DFT results

When Ca3MoN3 [No. 176] is calculated with DFT (r2SCAN), the density is 3.48 g/cm³, the energy above competing phases is 66 meV/atom, the cohesive energy is 4.75 eV/atom and the states at Fermi level is 0.30 per eV per atom.

We ran DFT (r2SCAN) on CaZn2As2 [No. 164] and found that its density is 5.12 g/cm³, its energy above competing phases is -95 meV/atom and its cohesive energy is 2.96 eV/atom. Experiment gives it a density of 5.06 g/cm³ (CaAl2Si2 type, X-ray density, X-ray diffraction).

We ran r2SCAN+rVV10 on CaPbCu2SnTe4 [No. 22] and found that its density is 6.34 g/cm³, its energy above competing phases is 53 meV/atom and its cohesive energy is 3.56 eV/atom.

We ran r2SCAN+rVV10 on K2LiTaSe2S2 [No. 42] and found that its density is 3.92 g/cm³, its energy above competing phases is 29 meV/atom and its cohesive energy is 4.26 eV/atom.

When pyrite-type zinc diselenide [No. 205] is calculated with DFT (r2SCAN), the density is 5.91 g/cm³, the energy above competing phases is 135 meV/atom and the cohesive energy is 2.61 eV/atom.

We ran r2SCAN+rVV10 on GeTe (germanium(II) telluride) [No. 186] (spin-restricted) and found that its density is 5.69 g/cm³, its cohesive energy is 3.28 eV/atom and its states at Fermi level is 0.07 per eV per atom. As measured, GeTe (R3m) has a density of 6.14 g/cm³ and a cohesive energy of 589 kJ/mol (heats of formation).

We ran DFT (r2SCAN) on HoRuB2 [Pnma] and found that its density is 9.74 g/cm³, its energy above competing phases is -7 meV/atom and its states at Fermi level is 0.61 per eV per atom.

When Bi4Ta18O13 [P4/mmm] is calculated with DFT (r2SCAN), the density is 13.03 g/cm³, the energy above competing phases is 92 meV/atom, the cohesive energy is 6.94 eV/atom and the states at Fermi level is 0.35 per eV per atom.

We ran r2SCAN+rVV10 on NiPtS2Cl2 [No. 166] and found that its density is 5.40 g/cm³, its energy above competing phases is 9 meV/atom and its cohesive energy is 4.08 eV/atom.

We ran DFT (r2SCAN) on IrSi3As3 [No. 4] and found that its density is 6.38 g/cm³ and its cohesive energy is 4.55 eV/atom.

We ran DFT (r2SCAN) on Co6NiCuB4 [No. 6] and found that its density is 8.29 g/cm³, its energy above competing phases is 74 meV/atom, its cohesive energy is 5.27 eV/atom and its states at Fermi level is 0.40 per eV per atom.

We ran DFT (r2SCAN) on SrMo2O7 [No. 14] and found that its density is 3.14 g/cm³, its energy above competing phases is 74 meV/atom and its cohesive energy is 5.71 eV/atom.

We ran DFT (r2SCAN) on Tl3VO4 (thallium(I) orthovanadate) [No. 173] and found that its density is 7.03 g/cm³, its energy above competing phases is -42 meV/atom and its cohesive energy is 4.47 eV/atom.

We ran DFT (r2SCAN) on Mn2Fe3Al3 [C2/m] and found that its density is 5.84 g/cm³, its energy above competing phases is 52 meV/atom and its states at Fermi level is 0.50 per eV per atom.

We ran DFT (r2SCAN) on Zr2ON2 [No. 73] and found that its density is 5.77 g/cm³, its energy above competing phases is 11 meV/atom and its cohesive energy is 7.15 eV/atom.

When Rb3ReO5 [P21] is calculated with DFT (r2SCAN), the density is 4.78 g/cm³, the energy above competing phases is 26 meV/atom and the cohesive energy is 4.61 eV/atom.

We ran DFT (r2SCAN) on MgBeSiO4 [Pnma] and found that its density is 3.05 g/cm³, its energy above competing phases is 229 meV/atom and its cohesive energy is 5.88 eV/atom.

When anti-Ruddlesden–Popper Ca4Bi2O is calculated with DFT (r2SCAN), the density is 5.34 g/cm³, the energy above competing phases is -59 meV/atom and the cohesive energy is 3.98 eV/atom.

We ran DFT (r2SCAN) on GaGe2Si4As [R3m] and found that its density is 3.90 g/cm³, its energy above competing phases is 34 meV/atom and its cohesive energy is 4.10 eV/atom.

We ran r2SCAN+rVV10 on (NO)(CO2)(BF4) [Cm] and found that its density is 2.15 g/cm³, its energy above competing phases is 28 meV/atom and its cohesive energy is 4.89 eV/atom.

When Rb2LiSi4As5Te2 [No. 36] is calculated with DFT-LDA, the density is 4.14 g/cm³.

When PrRe4Si2 [No. 65] is calculated with DFT (r2SCAN), the density is 12.99 g/cm³ and the states at Fermi level is 0.602 per eV per atom.

When SiO2 [C2/m] is calculated with r2SCAN+U+rVV10, the density is 2.36 g/cm³. As measured, SiO2 (phase not stated) has a density of 2.65 g/cm³ (crystalline).

We ran DFT (r2SCAN) on Fe2OsTe6 [No. 162] and found that its density is 8.96 g/cm³, its energy above competing phases is 78 meV/atom and its cohesive energy is 3.48 eV/atom.